interstitial H at the θ-CuAl2 (101)[010] symmetric tilt grain boundary (1.08 solute atoms per nm²) was studied in DFT-PBEsol (remark: not checked against measurements; a lower structure of the clean boundary exists), where its segregation energy from the same sort of site in bulk CuAl2 (negative if bound) at the most stable site equals -0.09 eV.